HfZrTi2Si8 (space group Pmm2), Sc substituting for Zr, 1 in 4; r2SCAN; a 3.601 Å; length of lattice vector b 3.611 Å; lattice parameter c 14.13 Å; average distance from the dopant site to its 10 nearest neighbors 2.784 Å; per-atom volume change ΔV/V_0 0.013 %